Cu3AsS4 in P-43m, Pd atom occupying an As lattice site (PdAs), on 1 of 4 sublattice sites by GGA-PBEsol => DOS within ~0.4 eV of E_F 0.468 states/eV per atom
La2ScPdO6 in C2/m, F atom occupying an O lattice site (FO) (4-fold site), on 1 of 18 sublattice sites by r²SCAN => DOS within ~0.4 eV of E_F 0.247 states/eV per atom
LiCu2Ag2Zn4 in Immm by HSE03 => DOS within ~0.4 eV of E_F 0.234 states/eV per atom, E_mix (ref. LiAg4Zn4 and LiCu4Zn4, both I4/mmm) 20.39 meV atom⁻¹
ScZrZn2 in Fm-3m, neutral Zr-on-Sc antisite (ZrSc), 32-atom simulation cell by LDA => DOS within ~0.4 eV of E_F 0.844 states/eV per atom
Ti2NbAl9 in I4/mmm, neutral Al-on-Nb antisite (AlNb), 48-atom simulation cell by GGA-PBEsol => DOS within ~0.4 eV of E_F 0.332 states/eV per atom
TiVRu4Ni2 in Cmmm by HSE => DOS within ~0.4 eV of E_F 0.641 states/eV per atom, E_mix (ref. VRu2Ni and TiRu2Ni, both P4/mmm) -3.338 meV atom⁻¹
Zr12NiSi11 in Imm2 by HSE => DOS within ~0.4 eV of E_F 0.352 states/eV per atom
V4GaC3 in P63/mmc, S substituting for C (site 1 of 2), 5.56% S by r²SCAN => DOS within ~0.4 eV of E_F 0.459 states/eV per atom
Au8Cu3 in C2/m, neutral H at an interstitial site (H_i), 33-atom simulation cell by HSE => DOS within ~0.4 eV of E_F 0.233 states/eV per atom
Sn2PbCdS4 in P4/mmm by LAK => DOS within ~0.4 eV of E_F 0.096 states/eV per atom
TiNiAg in I4mm, Al substituting for Ni, 1 in 9 by HSE => DOS within ~0.4 eV of E_F 0.323 states/eV per atom
Ir3Pt in C2/m, Pd substituting for Pt, 1 in 9 by r²SCAN => DOS within ~0.4 eV of E_F 1.042 states/eV per atom
Pd2CuAgBr12 in C2/m by rev-vdW-DF2 => DOS within ~0.4 eV of E_F 0.527 states/eV per atom, E_mix (ref. PdCuBr6 and PdAgBr6, both C2/m) 1.651 meV atom⁻¹
Mg14YSn in Amm2, Ag atom occupying a Mg lattice site (AgMg) (site 4 of 7), on 1 of 42 sublattice sites by HSE03 => DOS within ~0.4 eV of E_F 0.413 states/eV per atom
cubic RuLaK₂O₆ in Fm3̄m, rubidium on the potassium site, 1 in every 6 substituted by SG4 => DOS within ~0.4 eV of E_F 0.479 states/eV per atom
Mg4Zn3 in P6/mmm, neutral Mg vacancy (14-fold site), 42-atom cell by GGA-PBEsol => DOS within ~0.4 eV of E_F 0.346 states/eV per atom
Hf2Pt2Se5Te3 in Pm, Sb atom occupying a Se lattice site (SbSe) (site 3 of 5), on 1 of 10 sublattice sites by r2SCAN+D3(BJ) => DOS within ~0.4 eV of E_F 0.231 states/eV per atom
Hf3InN2 in P6_3/mmc, Bi atom occupying an In lattice site (BiIn), on 1 of 6 sublattice sites by AM05 => DOS within ~0.4 eV of E_F 0.348 states/eV per atom
YPd5Si in P4/mmm by LAK => DOS within ~0.4 eV of E_F 0.164 states/eV per atom
ZrTaSi in P4/nmm by HSE => DOS within ~0.4 eV of E_F 0.340 states/eV per atom
ZrVRh6 in P4/mmm, neutral Zr-on-V antisite, 32-atom cell by r2SCAN+D3(BJ) => DOS within ~0.4 eV of E_F 0.724 states/eV per atom
V2Ir9Zn in P4/mmm by r²SCAN => DOS within ~0.4 eV of E_F 0.738 states/eV per atom
BaIr2 in P4_332, neutral O at an interstitial site (O_i), 24-atom simulation cell by MS-B86bl => DOS within ~0.4 eV of E_F 0.580 states/eV per atom
Ni2Ge in P6_3/mmc, Mo atom occupying a Ge lattice site (MoGe), 8.33% Mo-doped by LDA => DOS within ~0.4 eV of E_F 0.624 states/eV per atom